GGA-PBEsol run on MgCrPd6 (Pmmm), Cu substituting for Cr, 1 in 4 finished: energy of substitution = 0.17 eV
r²SCAN run on monoclinic Y₂CuS (P2₁/m, No. 11) finished: average volume per atom = 21.6 Å3/atom
HSEsol run on (112̄0)-oriented rhombohedral CuAlSe₂ surface (R3m, No. 160), t_film = 7.9 Å (remark: doubtful: this k-mesh is coarse for a metal) finished: ionization potential (IP) = 5.97 eV
r²SCAN run on (112̄0)-oriented hexagonal PtPd₃ surface (P6̄m2, No. 187), t_film = 5.5 Å finished: electron work function = 5.18 eV
OFR2 run on C40 TaGe₂ finished: density of electronic states g(E) within roughly 0.4 eV on either side of the Fermi level = 0.319 states/eV per atom
r²SCAN run on cubic Laves phase ZrFe₂, neutral V_Fe, 24-atom supercell finished: mean outward NN displacement Δr around the defect = -0.018 Å, greatest distance moved by any host atom = 0.021 Å
r²SCAN run on (101̄0)-oriented hexagonal Y₃IrPd₂Al₃ surface (P6̄2m, No. 189), t_film = 6.0 Å finished: electron work function = 2.89 eV
r2SCAN+rVV10 run on rhombohedral Ag₇Cu₂ (R3̄, No. 148) finished: average volume per atom = 15.8 Å3/atom
HSE run on (001)-oriented orthorhombic Sc₂ZrN₃ surface (Immm, No. 71), t_film = 14.3 Å (remark: doubtful: it includes the strain energy of another functional's geometry) finished: surface energy per unit area = 2.77 J m-2
r²SCAN run on monoclinic KGeH₃ (P2₁/m, No. 11) finished: compression modulus = 13 GPa
HSE03 run on (100)-oriented orthorhombic In₂Ga₃AsSb₄ surface (Imm2, No. 44), t_film = 6.6 Å finished: electron affinity = 4.44 eV
HSEsol run on tetragonal MgLaSb₂ (P4/nmm, No. 129), neutral V_Mg, 32-atom supercell finished: density of electronic states g(E) within roughly 0.4 eV on either side of the Fermi level = 0.296 states/eV per atom
LDA run on (110)-oriented tetragonal VMn₅Ga₄ surface (P4/mmm, No. 123), t_film = 4.0 Å (remark: doubtful) finished: density of electronic states g(E) within roughly 0.2 eV on either side of the Fermi level = 0.882 states/eV per atom, DOS spin polarization near EF = -47.67 %, maximum site-projected spin moment = 3.461 μB
LAK run on GaAl3Sb4 (P3m1), Ge substituting for Ga, 1 in 4 (remark: doubtful: it includes the strain energy of another functional's geometry) finished: energy of substitution = 1.28 eV
SevenNet-0 (machine-learned potential) run on trigonal Ru₃CuAl₂ (P3̄m1, No. 164) finished: average volume per atom = 13.6 Å3/atom
GGA-PBEsol run on Pt6Te7I (R3m), far pair finished: density of electronic states g(E) within roughly 0.4 eV on either side of the Fermi level = 0.346 states/eV per atom
MACE-MPA-0+D3(BJ) (machine-learned potential) run on triclinic Al₃Ga₂NP₄ (P1, No. 1) finished: formation energy = -0.59 eV per atom
AM05 run on rhombohedral YScO₃ (R3̄, No. 148) (remark: doubtful: it includes the strain energy of another functional's geometry) finished: formation energy = -3.61 eV per atom
vdW-DF2 run on trigonal InAl₅As₄Sb₂ (P3m1, No. 156), Sn_Al (site 4 of 5), site fraction 1/20 finished: energy of substitution = 1.51 eV
BEEF-vdW run on trigonal Sc₃AgIn₂ (P3̄m1, No. 164) finished: density of electronic states g(E) within roughly 0.4 eV on either side of the Fermi level = 0.864 states/eV per atom
WC run on monoclinic La₂ScTiO₆ (P2₁/c, No. 14) finished: net magnetization = 0.10 μB/atom
r2SCAN+rVV10 run on rhombohedral Mn₃PtS₈ (R3̄m, No. 166), atomically thin sheet, 1-layer-thick film finished: electron affinity = 5.40 eV
HSE run on monoclinic ScZrCoSi₂ (C2/m, No. 12) finished: density of electronic states g(E) within roughly 0.4 eV on either side of the Fermi level = 0.346 states/eV per atom
BEEF-vdW run on orthorhombic W₂Ir₃Co₃ (Amm2, No. 38), Ni_Ir (site 1 of 2), site fraction 1/12 finished: density of electronic states g(E) within roughly 0.4 eV on either side of the Fermi level = 0.728 states/eV per atom, DOS spin polarization near EF = -3.36 %, total spin moment per cell = 7.221 μB, maximum site-projected spin moment = 0.935 μB